Calculated properties

| Formula | Space group | Case | Method | Calculated bandgap energy [eV] | expt. |
|---|---|---|---|---|---|
| TaCu3 | Fm-3m | - | TM | 0.00 | - |
| Ga3Al5PAs7 | Pm | -0.8% uniaxial strain along [001] | HSEsol | 1.81 | - |
| CsRbOsO4 | I-4 | - | hybrid DFT (HSE06) | 2.53 | - |
| C14H12CoN2O10 | P-1 | at a pressure of 4 GPa | LC-ωPBE | 7.63 | - |
| MnPtSn | F-43m | on the lattice of UPtSn | hybrid DFT (HSE06) | 0.00 | - |
| C14H4S12 | P-1 | at 2 GPa | HISS | 2.10 | - |
| CoZn3 | I4/mmm | - | HISS | 0.00 | - |
| CrInTe4 | P2/m | -1.5% uniaxial strain along [010] | DFT (PBEsol) | 0.00 | - |
| MgAu5Zn2 | I4/mmm | fixed MgAu5Ag2 cell | vdW-DF3-opt2 | 0.00 | - |
| Nb2Re2S7Te | Pm | +1.5% uniaxial strain along [010] | r2SCAN+D3(BJ) | 0.38 | - |
| FeSi2 | Cmce | at 4 GPa | hybrid DFT (HSE06) | 1.71 | FeSi2 (β, Cmce): band gap = 0.83 eV (single crystal, indirect, p-type, extrapolated to 0 K, exciton binding energy of 12.6 meV assumed, optical absorption) |
| CdZrF6 | P-31c | (0001) in-plane biaxial strain of -1.5%, no out-of-plane cell relaxation | hybrid DFT (HSE06) | 8.08 | - |